Computed values

Pb2NiWO6 in Fm-3m / r²SCAN+U / net magnetic moment μ: 0.00 μB per atom
ScCoIr in Imma / r2SCAN / formation enthalpy: -0.65 eV per atom
FeCo2 in I4/mmm / r2SCAN / C11: 307 GPa / C12: 145 GPa / C13: 146 GPa / C33: 311 GPa / C44: 156 GPa / C66: 155 GPa
LiRaYS3 in Cmcm / r2SCAN / hull distance: 0.0 meV atom⁻¹ / energy of cohesion: 4.89 eV per atom / mass density: 4.71 g/cm3 / formation energy with SOC: -2.219 eV per atom
Lu2Cu2O5 in Pna2_1 / r²SCAN shifted to the HSE06 gap / refractive index n along [100] at λ = 589 nm: 2.11 / b-axis refractive index at 589 nm: 2.00 / refractive index nc at 589 nm: 2.09
K2NiO2 in I4/mmm / r²SCAN+U / electron effective mass in the ab plane: 12 m_e / effective electron mass in the c direction: 34 m_e
Ba2CuCl6 in P2_1/c / r²SCAN+rVV10 / NV (300 K): 3.6e+20 cm^-3 / separation of the two highest valence bands in the VBM spin channel: 0.00 eV / absolute VBM↑–VBM↓ separation: 0.09 eV
Hf3Fe2Pd2As4 in Pm / r2SCAN / electronic DOS at the Fermi energy: 0.16 per eV per atom